First-principles data

scheelite-type NaSmW₂O₈ (I-4, #82) was studied in r2SCAN+rVV10, where its density equals 7.21 g/cm³ and its energy above competing phases equals -38 meV/atom.
Within r2SCAN, Bi1 Ca2 O6 Ta1 (P2₁, #4) (temperature: 300) is found to have a lattice thermal conductivity in its best direction at 300 K by the Boltzmann equation in r2SCAN of 2.19 W/(m K), a mean lattice thermal conductivity with one isotope of each element at 300 K by the Boltzmann equation in r2SCAN of 2.02 W/(m K), a share of the heat-carrying phonons' scattering that is by four-phonon collisions at 300 K by the Boltzmann equation in r2SCAN of 12.3 %, a free path beyond which half of the heat is carried at 300 K by the Boltzmann equation in r2SCAN of 30.9 nm, a lattice thermal conductivity along a at 300 K by the Boltzmann equation in r2SCAN of 2.15 W/(m K) and a lattice thermal conductivity along b at 300 K by the Boltzmann equation in r2SCAN of 2.01 W/(m K).
Rb3Ba4AgHf2Zr2Nb4O24 (Cmm2) was studied in r2SCAN, where its calculated band gap equals 2.82 eV.
Within anisotropic Eliashberg theory in r2SCAN, As6 Mg4 Pd6 Rh1 (Im-3m, #229) (spin-orbit: if heavy) is found to have a superconducting temperature by anisotropic Eliashberg theory in r2SCAN, with any correction for spin-orbit coupling of 1.0 K.
Ge1 Se1 (R-3m, #166) was studied in r2SCAN+rVV10, where its shear modulus equals 22 GPa and its Young's modulus equals 54 GPa.
Ag1 Ba3 Bi2 Hg1 K1 (Pmm2, #25) was studied in HSE06 (remark: without spin-orbit coupling), where its calculated band gap equals 0.15 eV.
Within r2SCAN, Lu2 Mg1 O4 (Fd-3m, #227) is found to have a shear modulus of 73 GPa and a Young's modulus of 186 GPa.
Sb2 Sr4 Te1 (I-42d, #122) (temperature: 300, bands: hse06, carriers: electrons, doping: 19) was studied in AMSET without the carriers' screening of phonons (r2SCAN's bands fitted to HSE06's, with spin-orbit coupling), where its Seebeck coefficient with 10¹⁹ electrons per cm³ at 300 K by AMSET equals -456 μV/K, its peak power factor with electrons at 300 K by AMSET equals 11.8 μW/(cm K²), its peak power factor with electrons at 300 K by AMSET along the best axis equals 17.2 μW/(cm K²), its ratio of the best axis's peak power factor with electrons at 300 K by AMSET to the worst axis's at that doping equals 2.0 and its peak figure of merit with electrons at 300 K for an assumed lattice equals 0.31.
Within Boltzmann equation in PET-MAD, on a structure that the potential relaxed and DFT didn't, Al2 Mg1 S4 (P-3m1, #164) (temperature: 300) is found to have a mean lattice thermal conductivity at 300 K by the Boltzmann equation in a learned potential of 17.04 W/(m K), a mean lattice thermal conductivity with one isotope of each element at 300 K by the Boltzmann equation in a learned potential of 17.24 W/(m K), a mean width of the phonons, as a share of their frequency, at 300 K by the Boltzmann equation in a learned potential of 1.00 %, a share of the lattice thermal conductivity that is tunnelling between modes at 300 K by the Boltzmann equation in a learned potential of 1.00 %, a share of the heat-carrying phonons' scattering that is by four-phonon collisions at 300 K by the Boltzmann equation in a learned potential of 5.0 % and a free path beyond which half of the heat is carried at 300 K by the Boltzmann equation in a learned potential of 55.3 nm.
Within r2SCAN, zinc-blende BeS is found to have a depth of absorption at 30.4 nm by TDDFT of 265.6 nm, a depth of absorption at 58.4 nm by TDDFT of 11.1 nm, a reflectance at 30.4 nm by TDDFT of 0.37 %, a reflectance at 58.4 nm by TDDFT of 22.3 % and a depth of absorption at 30.4 nm over that at 58.4 nm of 23.9.
Li2 N6 Ti5 (R-3m, #166) was studied in PBEsol, where its volume equals 9.0 Å³ per atom.
B1 Rh6 Sc2 (Fm-3m, #225) was studied in r2SCAN, where its volume equals 14.0 Å³ per atom.
Al1 La1 O4 Sr1 (P2₁/c, #14) was studied in HSE06, where its net magnetic moment equals 0.00 μB per atom.
Co4 Cu13 Mg3 O26 Pt3 Rh3 (R3, #146) (temperature: 300, grain: 50) was studied in Boltzmann equation in r2SCAN+U, where its mean lattice thermal conductivity at 300 K by the Boltzmann equation in r2SCAN+U equals 24.64 W/(m K), its lattice thermal conductivity in its worst direction at 300 K by the Boltzmann equation in r2SCAN+U equals 22.62 W/(m K), its ratio of the best direction's lattice thermal conductivity to the worst's at 300 K by the Boltzmann equation in r2SCAN+U equals 1.27, its mean width of the phonons, as a share of their frequency, at 300 K by the Boltzmann equation in r2SCAN+U equals 0.74 % and its mean lattice thermal conductivity in r2SCAN+U at 300 K in grains of 50 nm equals 5.3 W/(m K).
Within r2SCAN, In3 S4 Zn1 (R-3m, #166) is found to have a net magnetic moment of 0.00 μB per atom.
RuSb2Te (P21/c) was studied in r2SCAN, where its volume equals 25.4 Å³ per atom.
C4 Ni1 Sc3 (Immm, #71) was studied in LDA, where its bulk modulus equals 204 GPa.
The (11-20) surface of SrAg4Au (P-6m2) was studied in PBEsol, where its surface energy equals 0.94 J/m².
Al1 Bi2 Rh3 (P-62m, #189) was studied in rev-vdW-DF2, where its density equals 10.29 g/cm³, its energy above competing phases equals 327 meV/atom and its states at Fermi level equals 0.45 per eV per atom.
Within HSE06, Nb3 O6 Y1 (P-62m, #189) is found to have a calculated band gap of 1.92 eV.
N4 Sn1 Ti1 Zn2 (Pmn2₁, #31) was studied in r2SCAN+rVV10, where its formation energy equals -0.61 eV per atom.
Within r2SCAN, NiAlSi (Ima2) is found to have a net magnetic moment of 0.00 μB per atom.
Within HSE06, Al2 Ca3 Ga1 Ge3 K1 O14 (Cm, #8) is found to have a calculated least direct gap of 4.98 eV.
Sn5TeS4 (Cmc21) was studied in Boltzmann equation in r2SCAN+rVV10, where its share of the lattice thermal conductivity that is tunnelling between modes at 300 K by the Boltzmann equation in r2SCAN equals 7.92 %, its mean width of the phonons, as a share of their frequency, at 300 K by the Boltzmann equation in r2SCAN equals 2.66 % and its mean lattice thermal conductivity at 300 K by the Boltzmann equation in r2SCAN equals 1.66 W/(m K).
Within r2SCAN, H2 Lu1 O2 Sc1 (P-4m2, #115) is found to have a formation energy of -2.42 eV per atom.
Hf3 Mg1 N1 (Pm-3m, #221) was studied in r2SCAN, where its net magnetic moment equals 0.00 μB per atom.
Within a learned potential, harmonic, on a structure that the potential relaxed and DFT didn't, Li1 Zn3 (R-3c, #167) is found to have a lowest optical phonon at Γ (negative if imaginary) by a learned potential of -38 cm⁻¹, a highest phonon at Γ without the LO shift by a learned potential of 393 cm⁻¹, a lowest phonon among the waves that double the cell (negative if imaginary) by a learned potential of 44 cm⁻¹, a most imaginary phonon (negative, or 0 if there is none) by a learned potential of -38 cm⁻¹ and a top of the phonon spectrum by a learned potential of 398 cm⁻¹.
CaNd3Sc4Te8 (P-3m1) was studied in r2SCAN (remark: 4f moments left out), where its net magnetic moment equals 0.00 μB per atom.
Within r2SCAN+U, F1 Mo1 O5 V1 (Pc, #7) is found to have a shear modulus of 36 GPa and a Young's modulus of 81 GPa.
Within HSE06, Be5 C2 N6 (C222, #21) is found to have a formation energy of -0.32 eV per atom.
Within r2SCAN, Be1 Ca1 O2(01-12) (P3₁21, #152) is found to have a surface energy of 1.36 J/m².
Within HSE06, B4 Mo1 Y1 (Pbam, #55) is found to have a lattice thermal conductivity in its best direction at 300 K by the Boltzmann equation in HSE06 of 54.41 W/(m K).